First-principles data

## a-InGaZnO (In:Ga:Zn = 1:4:1), O atom (neighbours Ga at 1.81 Å (which has 4 O), Ga at 1.90 Å (3 O), Ga at 2.04 Å (5 O); 2.89 Å from the defect) at an O vacancy (charge 0; the missing O was bonded to 1 In and 2 Ga; nearest metals Ga at 1.3 Å, Ga at 1.6 Å, In at 2.2 Å, In at 3.4 Å and Ga at 3.4 Å), broadened by 1 eV, energy scale aligned to the experimental peak of ZnO
r2SCAN with half a core hole results
remark: such values missed their lab check; a learned potential made the glass
onset of the O K-edge absorption (where the cross-section reaches 0.25 Mb): 532.29 eV
centroid of the O K-edge absorption (over 528 to 548 eV): 539.03 eV
peak energy of the O K-edge absorption (1st of 3 peaks): 535.1 eV
peak energy of the O K-edge absorption (2nd of 3 peaks): 537.1 eV
peak energy of the O K-edge absorption (3rd of 3 peaks): 543.8 eV

## Al1 N1, vacancy–beryllium complex (V$_\text{N}$–Be$_\text{Al}$), total spin moment of 0 μB in the +2 charge state and 1 μB in the +1 charge state
DFT-HSE06 results
remark: such energies were too low in their lab check
vertical emission energy if radiative (electron capture at charge +2): 2.67 eV
vertical photoionization energy (electron release from charge +1): 5.27 eV
vertical emission energy if radiative (hole capture at charge +1): 0.32 eV
vertical photoionization energy (hole release from charge +2): 2.93 eV

## baddeleyite-type HfO$_2$, strontium atom occupying a hafnium lattice site (Sr$_\text{Hf}$), charge -1, spin 1/2, about C1 symmetry, nucleus: Hf with 7 O at 2.04 to 2.23 Å, 6.77 Å from the atom with the most spin
r2SCAN on HSE06 geometries results
remark: this charge is never the stable one
net spin on the atom (in its Voronoi cell): 0.000 electrons

## the aqueous cleavage of the Si-N bond of Si(NH2)2F-NHSiH3 (a cluster model of silicon nitride) by water (helped by H3PO4), 3 further explicit waters, etchant at 1 mol/L, associative path
PBE0-D3(BJ)/SMD//B3LYP-D4 results
remark: this method missed its lab check; the change with temperature is unreliable; probably overstates the barrier, as another protonated group would leave first; another of the molecules may react from a side branch more easily; ωB97M-V's Si-N barriers are far below those from measured etch rates
log10 of the Eyring rate per bond in s⁻¹ (80 °C, 1 mol/L of etchant): 3.0
log10 of the Eyring rate per bond in s⁻¹ (160 °C, 1 mol/L of etchant): 4.7

## monoclinic ZrO$_2$, palladium atom occupying a zirconium lattice site (Pd$_\text{Zr}$), charge +1, spin 1/2, about C1 symmetry, nucleus: O with 3 Zr at 2.03 to 2.18 Å, 2.99 Å from the atom with the most spin
r2SCAN on HSE06 geometries results
remark: a lower, rearranged state exists; in a test radical the isotropic part was over 25% off the all-electron value
isotropic ¹⁷O hyperfine coupling a: -5.19 MHz
axial ¹⁷O hyperfine coupling b (A∥ = a + 2b): -5.56 MHz

## Ir1 Si1 (Pnma), palladium diffusion via vacancies, Si-site species + V_Si pair, cell setting with b < a < c
PBEsol on r2SCAN geometries results
remark: the same calculation in r2SCAN missed its lab check; an upper bound
activation energy of diffusion at a fixed vacancy concentration: 0.43 eV

## the reaction MoO(OH)* + H* → MoO* + H2O* on Si-terminated hexagonal MoSi2(10-11)
rev-vdW-DF2 results
remark: the saddle is only one stage's, and another may be higher; the barrier may be far too high, as the path may not begin at the reactant's lowest pose; DFT didn't follow the whole path
Mo-O distance in the transition state (breaking bond): 2.62 Å
O-H distance in the transition state (forming bond): 1.25 Å
magnitude of the transition state's imaginary frequency (rigid slab): 1282 cm-1
net Bader charge on the adsorbate in the transition state: -1.24 e
zero-point correction to the forward barrier: -0.07 eV

## vapor-phase conversion of Ni(CH$_2$CHCH$_2$)$_2$ and Ga(CH$_3$)$_3$ into Ni(CH$_2$CHCH$_2$)(CH$_3$) and Ga(CH$_2$CHCH$_2$)(CH$_3$)$_2$ by exchange of ligands
ωB97X-D3(BJ) results
reaction entropy at 298 K and 1 bar: 44.1 J/(mol K)
zero-point contribution to the reaction enthalpy: -3.3 kJ/mol

## α-cristobalite SiO2(101) with 4.9 single silanols per nm², reaction O-MoCl4* + MeOH → O-MoCl3(OMe)* + HCl (co-reactant's ligand exchange; following O-H* + MoCl5 → O-MoCl4* + HCl; the grafted Mo is bonded to one O of the surface), 1.63 nm² cell
rev-vdW-DF2//r2SCAN+rVV10 results
remark: r2SCAN+rVV10 missed its lab check on barriers; the path ends above the lowest product, and the step's own rise may be far lower; the saddle may be that of another motion
overall barrier (largest rise from any state to a later one, desorption included): 1.16 eV

## non-crystalline Ga-Zn oxide of metal composition Ga:Zn = 2:1, O atom (neighbours Ga at 1.82 Å (which has 4 O), Ga at 1.92 Å (5 O), Ga at 1.94 Å (4 O); 2.7 Å from the defect) at an O vacancy (charge 0; the missing O was bonded to 2 Ga and 1 Zn; nearest metals Zn at 1.5 Å, Ga at 1.6 Å, Ga at 1.8 Å, Ga at 3.1 Å and Ga at 3.3 Å)
r2SCAN with half a core hole results
remark: such values missed their lab check; a learned potential made the glass
shift of the onset of the O K-edge absorption (relative to the same atom without the defect): -0.62 eV
shift of the centroid of the O K-edge absorption (relative to the same atom without the defect): -0.06 eV

## W (Im-3m), Ta on W's site next to a vacancy of W, in the lowest form on its migration path
DFT-r2SCAN results
remark: the same calculation in PBEsol missed its lab check
relaxation volume: -3.8 Å³

## bixbyite In2O3 (Ia-3), Hf on In's site next to a vacancy of In, charge -1, spin 1/2, on the In site with 6 O at a mean 2.18 Å and the In site with 6 O at a mean 2.19 Å, about C1 symmetry, nucleus: Hf with 6 O at 1.97 to 2.24 Å, part of the defect, 5.39 Å from the atom with the most spin
DFT-HSE06 results
remark: this charge is never the stable one; the isotropic part lacks core polarization
principal ¹⁷⁷Hf hyperfine value (smallest in size): 0.01 MHz
principal ¹⁷⁷Hf hyperfine value (middle in size): -0.04 MHz
principal ¹⁷⁷Hf hyperfine value (largest in size): -0.05 MHz

## polar orthorhombic (Pca21) ZrO2 with Mg on 3.12% of the cation sites and W on 3.12% of the cation sites, stress-free, one quasi-random Zr30MgWO64 cell, uniform polarization reversal with the polar and spacer layers swapping roles
DFT-PBEsol results
remark: not checked against measurements
energy of the reversed state relative to the start, with the dopants left in place: -1.1 meV per formula unit
spontaneous polarization (half the charge switched along c): 53.4 μC/cm²

## B2 Ti1 (P6/mmm), zinc diffusion via vacancies, at a Ti lattice site with a paired Ti vacancy, rich limits bounded by the pure elements or by spontaneously forming vacancies, no competing compounds included
RPBE on r2SCAN geometries results
remark: the same calculation in r2SCAN missed its lab check; may not be converged with the cell's size; an upper bound; diffusion in real samples may be far faster
activation energy of diffusion with equilibrium vacancies (Ti-rich): 9.84 eV
activation energy of diffusion with equilibrium vacancies (B-rich): 6.74 eV

## surface reaction CH$_3$CH$_2$I_ads → CH$_2$CH$_2$I_ads + H_ads on Mo(110) with 5.3 × 10¹⁴ cm⁻² of preadsorbed I, surface cell area 1.12 nm²
RPBE//rev-vdW-DF2 results
remark: the layer rearranges into a higher form than its reference, and a lower one may exist; the barrier may be too high, as the path starts above the reactants' lowest state; the saddle is mainly another motion than the bond's breaking; further bonds break past the saddle
reverse activation barrier from the separately adsorbed products: 0.23 eV

## Ta((CH3)3CN)(HN(CH3)2)(NH) adsorbed on N-terminated ε-TaN(10-11)
optB88-vdW//rev-vdW-DF2 results
remark: the same calculation in rev-vdW-DF2 missed its lab check
formation energy (against Ta(s), CH4(g), NH3(g) and H2(g)): -0.42 eV

## initially bare InP(110), after adsorbing 16.3 Br per nm², 1.47 nm² cell
r2SCAN+rVV10 results
remark: a lower structure may exist; a rebuilt layer, which a real surface needn't reach
mean Bader charge before the modification (lifted surface In bonded to 3 Br of the added atoms): 0.89 e
mean Bader charge after the modification (lifted surface In bonded to 3 Br of the added atoms): 1.28 e
mean length of the intact back bonds to P before the modification (lifted surface In bonded to 3 Br of the added atoms): 2.539 Å
mean length of the intact back bonds to P after the modification (lifted surface In bonded to 3 Br of the added atoms): 2.715 Å

## V_As near the In$_{0.5}$Ga$_{0.5}$P/GaAs(001) interface, with the In$_{0.5}$Ga$_{0.5}$P pseudomorphic, 4.9 Å into the GaAs from interface 1, at a site bonded to 4 Ga, Fermi level at the VBM of GaAs, against grey As
DFT-HSE06 results
remark: one site in one model; not checked against measurements
formation energy (charge +3): 3.17 eV
formation energy (charge +2): 3.25 eV
formation energy (charge +1): 3.00 eV
formation energy (charge 0): 3.75 eV
formation energy (charge -1): 4.40 eV

## a-InGaZnO (In:Ga:Zn = 1:2:1), Ga atom (bonded to 5 O at 1.90 to 1.99 Å), pristine, quenched model 6
DFT-r2SCAN results
remark: such values missed their lab check; a learned potential made the glass
quadrupole coupling C_Q of ⁷¹Ga: -13.3 MHz
field-gradient asymmetry η: 0.84

## zinc blende SiGe, vacancy–gallium complex (V$_\text{Ge}$–Ga$_\text{Si}$), ordered alloy, total magnetic moment 1 μB for q = 0 and 2 μB for q = -1
DFT-HSE06 results
remark: the same atoms are lower as another defect; the spin is unsure; the carrier changes its orbital on the way; from an extrapolated curve; such barriers missed their lab check, and real ones can be far lower
classical capture barrier from the configuration-coordinate curves (electron capture at charge 0): 0.33 eV

## Ga vacancy near the interface of Si$_3$N$_4$ on the polar faces of Al$_{0.25}$Ga$_{0.75}$N, 3.9 Å into the Al0.25Ga0.75N from interface 2, the N face, (000-1), of Al0.25Ga0.75N against Si3N4, at a site bonded to 4 N, Fermi level at the VBM of Al0.25Ga0.75N, against α-Ga
DFT-r2SCAN results
remark: one site in one model; the defect moves or rebonds away from this site; not checked against measurements
formation energy (charge +3): 6.25 eV
formation energy (charge +2): 6.85 eV
formation energy (charge -2): 9.89 eV

## non-crystalline In-Zn oxide of metal composition In:Zn = 1:3, Zn atom (bonded to 4 O; 3.47 Å from the defect) at an O vacancy (charge 0; the missing O was bonded to 2 In and 1 Zn; nearest metals Zn at 1.2 Å, In at 1.9 Å, In at 2.1 Å, Zn at 3.2 Å and Zn at 3.4 Å)
DFT-r2SCAN results
remark: such values missed their lab check; a learned potential made the glass
quadrupole coupling C_Q of ⁶⁷Zn: 15.6 MHz
field-gradient asymmetry η: 0.53

## H interstitial in amorphous In-W-O (In:W = 14:1), 156-atom cell, configuration 3
DFT-r2SCAN results
remark: a learned potential made the glass; the activation energy is too high, to judge by measurements on In-Ga-Zn oxides
long-range migration barrier from the deepest site (charge +1): 1.32 eV

## bare Ru(0001), surface Ru atom (bonded to 9 Ru, and to O and C of the adsorbate; level with the adsorbate-free surface's top heavy atom; one of 2 alike) beside intact adsorbed Co(CO)3(NO), coverage 0.99 per nm²
PBEsol ΔSCF on r2SCAN+rVV10 geometries results
remark: its lab check passed, but had no case like this; partly dissociated, with a bond stretched by over 18%
core-level Ru 3d5/2 binding energy (from the Fermi level, calibrated to one measured line): 279.83 eV
core-level Ru 3d5/2 binding-energy shift (relative to the substrate's own line): -0.17 eV